DFT results

Within PET-MAD scaled to r2SCAN, in a cluster expansion on structures that the potential relaxed and DFT didn't, Ni3Sn-type CdMg3 is found to have a disordering temperature by a learned potential's cluster expansion, scaled to DFT of 530 K, a temperature of full disorder by a learned potential's cluster expansion, scaled to DFT of 540 K, a share of antisites at 1000 K by a learned potential's cluster expansion, scaled to DFT of 75 % and an ordering energy by a learned potential's cluster expansion, scaled to DFT of 32 meV per atom.